Simulation summary

Within HSE06+SOC, hexagonal WSi2 [P6222] is found to have a undoped Seebeck coefficient (300 K) of -52 μV/K, a undoped Seebeck coefficient (600 K) of -31 μV/K and a undoped Seebeck coefficient (900 K) of -2 μV/K. Zn₂Sn₂Sb₃P [C2] was studied in r2SCAN+SOC (remark: The undoped crystal's own electrons and holes change the coefficient by 10 μV/K or more up to 10¹⁹ per cm³ at 600 K and up to 10¹⁹ at 900 K, and the second set's often at heavier doping and lower temperature too. Those values, of which some even have their sign reversed, hang on the gap, and on giving electrons and holes the same relaxation time. r2SCAN usually makes a gap too narrow. HSE06 gives these bands a gap of 0.55 eV), where its undoped Seebeck coefficient (300 K) equals -120 μV/K, its undoped Seebeck coefficient (600 K) equals -98 μV/K and its undoped Seebeck coefficient (900 K) equals -83 μV/K. YP₇ [P2₁/c] was studied in HSE06+SOC, where its undoped Seebeck coefficient (best conducting, 600 K) equals -441 μV/K, its undoped Seebeck coefficient (best conducting, 900 K) equals -382 μV/K, its undoped Seebeck coefficient (second, 600 K) equals 648 μV/K, its undoped Seebeck coefficient (second, 900 K) equals 378 μV/K, its undoped Seebeck coefficient (third, 600 K) equals 49 μV/K and its undoped Seebeck coefficient (third, 900 K) equals 17 μV/K. Within HSE06+SOC, PbNb3S6 [P63/mcm] is found to have a undoped Seebeck coefficient (300 K) of 12 μV/K, a undoped Seebeck coefficient (600 K) of 23 μV/K and a undoped Seebeck coefficient (900 K) of 34 μV/K. Within r2SCAN+SOC, YSc₂N₃ [P3̄m1] (remark: The undoped crystal's own electrons and holes change the coefficient by 10 μV/K or more up to 10¹⁹ per cm³ at 600 K and up to 10²⁰ at 900 K, and the second set's often at heavier doping and lower temperature too. Those values, of which some even have their sign reversed, hang on the gap, and on giving electrons and holes the same relaxation time. r2SCAN usually makes a gap too narrow. HSE06 gives these bands a gap of 0.91 eV) is found to have a undoped Seebeck coefficient (300 K) of -281 μV/K, a undoped Seebeck coefficient (600 K) of -153 μV/K and a undoped Seebeck coefficient (900 K) of -109 μV/K. Within r2SCAN+SOC, K5Te3 [I4/m] (remark: The undoped crystal's own electrons and holes change the coefficient by 10 μV/K or more up to 10¹⁹ per cm³ at 300 K, up to 10²¹ at 600 K and up to 10²¹ at 900 K, and the second set's often at heavier doping and lower temperature too. Those values, of which some even have their sign reversed, hang on the gap, and on giving electrons and holes the same relaxation time. r2SCAN usually makes a gap too narrow. HSE06 gives these bands a gap of 0.75 eV; The holes are so heavy that they may hop rather than move in bands, which the calculation assumes) is found to have a undoped Seebeck coefficient (a, 300 K) of 734 μV/K, a undoped Seebeck coefficient (a, 600 K) of 482 μV/K, a undoped Seebeck coefficient (a, 900 K) of 401 μV/K, a undoped Seebeck coefficient (c, 300 K) of -586 μV/K, a undoped Seebeck coefficient (c, 600 K) of -310 μV/K and a undoped Seebeck coefficient (c, 900 K) of -214 μV/K. GaTe [R3̄m] was studied in r2SCAN+SOC (remark: The undoped crystal's own electrons and holes change the coefficient by 10 μV/K or more up to 10¹⁸ per cm³ at 600 K and up to 10¹⁹ at 900 K, and the second set's often at heavier doping and lower temperature too. Those values, of which some even have their sign reversed, hang on the gap, and on giving electrons and holes the same relaxation time. r2SCAN usually makes a gap too narrow. HSE06 gives these bands a gap of 0.70 eV), where its undoped Seebeck coefficient (300 K) equals -23 μV/K, its undoped Seebeck coefficient (600 K) equals -54 μV/K and its undoped Seebeck coefficient (900 K) equals -63 μV/K. Within r2SCAN+SOC, Y₄C₇ [P2₁/c] (remark: The undoped crystal's own electrons and holes change the coefficient by 10 μV/K or more up to 10¹⁹ per cm³ at 300 K, up to 10²⁰ at 600 K and up to 10²⁰ at 900 K, and the second set's often at heavier doping and lower temperature too. Those values, of which some even have their sign reversed, hang on the gap, and on giving electrons and holes the same relaxation time. r2SCAN usually makes a gap too narrow. HSE06 gives these bands a gap of 0.33 eV) is found to have a undoped Seebeck coefficient (third, 300 K) of -11 μV/K, a undoped Seebeck coefficient (third, 600 K) of 17 μV/K and a undoped Seebeck coefficient (third, 900 K) of 56 μV/K. BeCdSi₂P₄ [I4̄] was studied in r2SCAN+SOC, where its undoped Seebeck coefficient (900 K) equals -127 μV/K. Cd₃Te₂Se [Cc] was studied in HSE06+SOC, where its undoped Seebeck coefficient (best conducting, 900 K) equals -456 μV/K, its undoped Seebeck coefficient (second, 900 K) equals -501 μV/K and its undoped Seebeck coefficient (third, 900 K) equals -507 μV/K. β-HgS [F-43m] was studied in r2SCAN+SOC (remark: The undoped crystal's own electrons and holes change the coefficient by 10 μV/K or more up to 10¹⁹ per cm³ at 300 K, up to 10²⁰ at 600 K and up to 10²⁰ at 900 K, and the second set's often at heavier doping and lower temperature too. Those values, of which some even have their sign reversed, hang on the gap, and on giving electrons and holes the same relaxation time. r2SCAN usually makes a gap too narrow. HSE06 gives these bands a gap of 0.37 eV), where its undoped Seebeck coefficient (300 K) equals -75 μV/K, its undoped Seebeck coefficient (600 K) equals -49 μV/K and its undoped Seebeck coefficient (900 K) equals -37 μV/K. Within r2SCAN+SOC, Nb2Ru3Sn2 [R3m] (remark: The undoped crystal's own electrons and holes change the coefficient by 10 μV/K or more up to 10¹⁸ per cm³ at 300 K, up to 10¹⁹ at 600 K and up to 10²⁰ at 900 K, and the second set's often at heavier doping and lower temperature too. Those values, of which some even have their sign reversed, hang on the gap, and on giving electrons and holes the same relaxation time. HSE06 gives these bands a gap of 0.69 eV) is found to have a undoped Seebeck coefficient (a, 300 K) of -269 μV/K, a undoped Seebeck coefficient (a, 600 K) of -97 μV/K, a undoped Seebeck coefficient (a, 900 K) of -41 μV/K, a undoped Seebeck coefficient (c, 300 K) of -189 μV/K, a undoped Seebeck coefficient (c, 600 K) of -157 μV/K and a undoped Seebeck coefficient (c, 900 K) of -123 μV/K.